Simulation summary

In3NP2 (P3m1, #156) by r²SCAN => volume per atom 22.2 Å³/atom
half-Heusler NiMnSb (F-43m) by PBEsol => lattice parameter a 5.819 Å, mass per unit volume 7.933 g/cc, nearest-neighbor distance averaged over all atoms 2.520 Å, shortest bond length from Ni to its first coordination sphere 2.520 Å, d_max from Ni to its first coordination shell 2.520 Å [experiment: a = 5.927 Å (half-Heusler C1b), density = 7530 kg/m³ (C1_b half-Heusler)]